* rhombohedral RbLaSe2(10-14)/tetragonal PbTiO3(100) stack: r2SCAN+rVV10 work of separation 0.79 J/m², shortest distance across the interface 2.53 Å, dipole potential step across the interface 0.10 eV
* orthorhombic Ag3Sn(100) deposited on α-Li3N(11-20): r2SCAN+rVV10 with HSE06 band edges (remark: this method failed a lab check: a barrier's change between two metals on one substrate) E_c − E_F at the interface 0.57 eV, E_F − E_v at the interface 1.44 eV